Computed values

According to DFT-PBE, Hf3C2 (R3m) has a volume per atom of 15.1 Å^3/atom. According to DFT-PBE, HfZr2TiS8 (I-42m) has a calculated VBM–CBM gap of 0.71 eV.